Computed values

- Ti3VWSi3 (P6322): PW91 (remark: doubtful: it includes the strain energy of another functional's geometry) mixing energy relative to Ti3V2Si3 and Ti3W2Si3 in the P63/mcm structure -14.38 meV per atom